DFT results

1. HfZrO4 (Pc), Ga on Hf's site next to a vacancy of O, polar orthorhombic phase, Hf and Zr in alternate (001) planes, charge -2, spin 1/2, on the O site with 2 Hf and 1 Zr at a mean 2.11 Å, about C1 symmetry, nucleus: Zr with 7 O at 2.05 to 2.30 Å, with the most spin: DD-PBE0 on HSE06 geometries (remark: hardly checked against measurements for such a metal; the orbital term is left out, and may be large; the isotropic part lacks core polarization) ⁹¹Zr anisotropic hyperfine coupling constant b (A∥ = a + 2b) -12.5 MHz
2. monoclinic zirconium oxide (P21/c), (Ta_{Zr} + Mg_{Zr}) complex, charge 0, spin 1/2, about C1 symmetry, nucleus: Zr with 7 O at 2.03 to 2.27 Å, 2.2 Å from the atom with the most spin: DD-PBE0 on HSE06 geometries (remark: this charge is never the stable one; the isotropic part lacks core polarization) ⁹¹Zr anisotropic hyperfine coupling constant b (A∥ = a + 2b) 0.61 MHz